BiSbS in Cm by r2SCAN+rVV10 → net magnetic moment 0.00 μB per atom
Na2MgSc2Te5 in P3m1, temperature: 300 by r2SCAN+rVV10 → lattice thermal conductivity along c at 300 K by the Boltzmann equation in r2SCAN 0.65 W/(m K)